{"formula": "Pd2Si", "sg": "P-62m", "case": "0.2 at.% excess Pd", "xc": "PBEsol + transition-state theory with r²SCAN vibrations", "remark": "the same calculation in r2SCAN missed its lab check on diffusion in compounds; the vibrations may not be converged with the k-points; a lower path may exist; may not be converged with the cell's size; the crystal distorts easily, so it may depend on the cell; may be far off, as the crystal is nearly unstable", "lg(D_⊥c/(cm²/s)) for net, non-tracer transport of complete formula units, T = 100 °C": -37.3, "lg(D_⊥c/(cm²/s)) for net, non-tracer transport of complete formula units, T = 300 °C": -26.0, "lg(D_⊥c/(cm²/s)) for net, non-tracer transport of complete formula units, T = 400 °C": -22.8}